According to DFT-r2SCAN, cadmium silicon phosphide (Pna2₁) has a computed band gap of 1.90 eV. Experimentally, CdSiP2 (I-42d) has a band gap of 2.2 eV. According to an optimally tuned hybrid, NaN3 (C2/m) has a computed band gap of 7.69 eV. According to DFT-r2SCAN, LuAgMgTe₃ (R3m) has a computed band gap of 1.26 eV. At the DFT-HSE06 level, SrGe₅(P₂Se₆)₃ (Pc) shows a computed band gap of 2.24 eV. According to DFT-HSE06, Ag₂Be₆ScAlO₁₀ (P3̄m1) has a computed band gap of 3.04 eV. At the DFT-HSE06 level, ScTi(BO₃)₂ (P2₁/c) shows a computed band gap of 2.91 eV. At the DD-RSH-CAM with spin-orbit coupling level, CuNbO₃ (R3c) shows a computed band gap of 2.28 eV. Experiment gives CuNbO3 (monoclinic, C2/m) a band gap of 2.0 eV. At the DFT-HSE06 level, SnF3 (C2/c) shows a computed band gap of 4.99 eV.